When the (010) surface of In2GaP2As (space group Cm) (8.2 Å film) is calculated with PBEsol, the electron affinity χ is 3.97 eV. We ran LDA+U on N substituting for O (site 2 of 9) in US2O9 (space group P-1) (2.78% N) and found that its total magnetic moment per cell is 1.001 μB and its maximum spin magnetic moment on a single atom is 0.748 μB. When the (0001) Co3PtNi3 surface (space group P6_3/m, no. 176) (6.1 Å thin film) is calculated with HSE06, the total magnetic moment per atom is 1.35 μ_B/atom. When TiHf5NbC7 (space group Cm, no. 8) is calculated with OFR2, the near-Fermi-level density of states (DOS, window half-width ≈ 0.4 eV) is 0.197 states/eV per atom. When Mg substituting for Al in AlNbO4 (space group P2/c) (1 in 8) is calculated with PBEsol (remark: doubtful: the moment doesn't fit the electron count, so bands are partly filled on this k-mesh), the total magnetic moment per cell is 0.568 μB and the maximum spin magnetic moment on a single atom is 0.027 μB. We ran PBEsol on the (110) IrRh4In5 surface (space group P4/mmm, no. 123) (8.8 Å thin film) and found that its electron work function is 4.66 eV. We ran rev-vdW-DF2 on the neutral C interstitial in ZrNbGe2Sb2 (space group P4mm, no. 99) (24 atoms per supercell) and found that its near-Fermi-level density of states (DOS, window half-width ≈ 0.4 eV) is 0.352 states/eV per atom. We ran PBEsol on the (10-10) Ti2N surface (space group P-31m, no. 162) (11.8 Å thin film) and found that its electron work function is 3.27 eV. When a (110)-oriented film of Cs2TlMnCl6 (approximately 8 Å thick, indexed in the unit cell of the ordered structure) is calculated with PBEsol+U, the ionization energy is 6.10 eV. When a Co atom occupying a Fe lattice site (site 1 of 2) in FeNi2 (space group P-62m, no. 189) (sublattice concentration 1/9) is calculated with r2SCAN, the near-Fermi-level density of states (DOS, window half-width ≈ 0.4 eV) is 0.800 states/eV per atom, the spin polarisation in the vicinity of the Fermi level is -66.34 %, the total magnetic moment per cell is 37.24 μB and the maximum spin magnetic moment on a single atom is 3.049 μB. We ran MACE-MPA-0 (machine-learned potential) on PbSnO3 (space group R3c, no. 161) and found that its formation enthalpy is -1.54 eV atom⁻¹. When the (101) surface of Mg4NbPd5 (space group P4/mmm) (8.7 Å film) is calculated with HSEsol, the calculated bandgap energy is 0.00 eV. When a Fe atom occupying a vanadium lattice site in a sheet of TiV2Se6 (sublattice concentration 1/6) is calculated with PBEsol, the near-Fermi-level density of states (DOS, window half-width ≈ 0.4 eV) is 0.455 states/eV per atom, the spin polarisation in the vicinity of the Fermi level is 5.41 %, the total magnetic moment per cell is 2.164 μB and the maximum spin magnetic moment on a single atom is 0.576 μB. We ran r2SCAN on TaNbNi10 (space group P-1, no. 2) and found that its mean interatomic distance between niobium and its 12 nearest neighbouring atoms is 2.552 Å. We ran LDA on SrAgAl6 (space group P4/mmm, no. 123) (remark: doubtful: it includes the strain energy of another functional's geometry) and found that its formation enthalpy is -0.19 eV atom⁻¹. We ran r2SCAN on In3GaAl6As6Sb4 (space group C2, no. 5) and found that its calculated bandgap energy is 1.08 eV. We ran r2SCAN on Mg6Ir2Rh (space group P-3m1, no. 164) and found that its formation enthalpy is -0.36 eV atom⁻¹. We ran r2SCAN+rVV10+SOC on Cl substituting for S in Pt2AgS4 (space group I41/amd) (1 in 16) (remark: doubtful: it includes the strain energy of another functional's geometry) and found that its substitution energy is -0.27 eV. We ran BLYP on pyrite-type IrO2 and found that its near-Fermi-level density of states (DOS, window half-width ≈ 0.4 eV) is 0.624 states/eV per atom. We ran PBEsol on Ag10FeCu5 (space group Cm) (close pair) (remark: doubtful) and found that its pair interaction energy E_int (negative values indicate attraction) is -0.531 eV. We ran BLYP on the (110) Pt3Ag5 surface (space group P4/mmm, no. 123) (9.9 Å thin film) (remark: doubtful: it includes the strain energy of another functional's geometry) and found that its surface energy per unit area is 0.79 J m⁻². We ran LDA on MgRuIn2 (space group Cmcm, no. 63) and found that its near-Fermi-level density of states (DOS, window half-width ≈ 0.4 eV) is 0.452 states/eV per atom. We ran BEEF-vdW on ScIn2Te4 (space group Imma) and found that its near-Fermi-level density of states (DOS, window half-width ≈ 0.4 eV) is 0.420 states/eV per atom. We ran r2SCAN-L on a neutral missing Mo atom in V2MoB6 (space group P6/mmm, no. 191) (54 atoms per supercell) and found that its near-Fermi-level density of states (DOS, window half-width ≈ 0.4 eV) is 0.417 states/eV per atom.